DFT results

1. AlGaAs2 in P4/mmm: PBE+D3(BJ) (remark: doubtful: it includes the strain energy of another functional's geometry) formation energy from the elements -0.12 eV atom⁻¹
2. rutile-type CrO2(001) slab, 4.4 Å slab: GGA-PBE CBM depth below vacuum 5.93 eV
3. In2GaP3 in Cmc21, No. 36: PET-OMat-S (machine-learned potential) VRH shear modulus G 36.99 GPa, E_VRH 92.93 GPa, highest zone-center phonon frequency of the computed cell 344.9 cm-1, ΔE_mix vs. P63mc GaP and P63mc InP 4.220 meV atom⁻¹, Poisson's ratio (Voigt–Reuss–Hill average) 0.256, Vickers hardness (empirical model) 5.585 GPa
4. NaLiAl2O4 in C2/m, No. 12: SevenNet-l3i5 (machine-learned potential) formation energy from the elements -2.61 eV atom⁻¹
5. WTeS in C2/m, No. 12, 2D sheet, thickness 1 layer: PBE+D3(BJ) hole conductivity effective mass (directional harmonic mean) 1.773 m₀
6. ScBiSSeTe, 2D sheet: DFT-LDA formation energy from the elements -0.92 eV atom⁻¹
7. ε-FeSi(001) slab in P213, No. 198, 6.6 Å slab: r²SCAN (remark: doubtful) work function φ 4.63 eV
8. BaSiN2 in P21/c, No. 14, sulfur-on-nitrogen substitution (4-fold site), substitution level 1/16: MACE-MPA-0 (machine-learned potential) ΔE_sub 0.57 eV